We ran r²SCAN on the (100) surface of MgYAl4 (Immm) (6.7 Å film) and found that its surface energy is 1.15 J m-2.

When As on the In site in indium antimonide (P3m1) (1 in 18) is calculated with r²SCAN+rVV10 (remark: doubtful: it includes the strain energy of another functional's geometry), the substitution energy E_sub is 1.55 eV.

When Mo on the Ge site (site 5 of 6) in germanium disulfide (Pc) (1 in 12) is calculated with HSE06, the calculated E_gap (HOMO-LUMO) is 1.449 eV.

We ran MACE-MPA-0 (machine-learned potential) on WNb2Si6 (C222) and found that its G_H is 153.3 GPa, its Young's modulus (Voigt–Reuss–Hill average) is 380.7 GPa and its polycrystalline Poisson's ratio ν (Hill average) is 0.242.